DFT results

crystal; case; theory; remark; screening component of the substrate-referenced zinc 2p3/2 binding-energy shift [eV]
hydroxyl-covered wurtzite-type ZnO(0001) bearing 5.6 bridge-bonded OH groups per square nanometer; "surface Zn atom (bonded to 4 O; 1.2 Å below the adsorbate-free surface's top heavy atom) beside intact adsorbed iPrOH, surface coverage 0.92 nm⁻²"; r2SCAN ΔSCF on r2SCAN+rVV10 geometries; "the slab has an unscreened polarization field; at best metastable, as a reacted form is lower; a bond of the surface opens"; 0.22